compound, symmetry, case, functional, result
ordered Si1.5Ge1.5N4, Cc, -, GGA-PBEsol, lattice parameter a 7.967 angstrom; unit-cell parameter b 13.87 angstrom; c lattice constant 5.792 angstrom; β (conventional cell) 90.60 degrees
H4NBr, P-43m, "(110) surface, 8.4 Å film", r²SCAN, VBM depth below vacuum 5.8 eV